## product complex for the gas-phase ligand-exchange reaction SiH2I2 + Al(CH3)3 → SiHI2CH3 + AlH(CH3)2, 2S+1 = 1
r²SCAN-D4//ωB97X-D3(BJ) results
remark: not checked against measurements
enthalpy at 298 K relative to the separated reactants: -43.6 kJ/mol